Simulation summary

rhombohedral YOF, substitutional Ca on the Y site (CaY) by r²SCAN -> nearest-neighbour distance d_NN of Ca (neighbour: F), charge +2 2.22 angstrom, off-center displacement of Ca (charge state +2) 0.44 angstrom, nearest-neighbour distance d_NN of Ca (neighbour: F), charge 0 2.30 angstrom, off-center displacement of Ca (charge state 0) 0.21 angstrom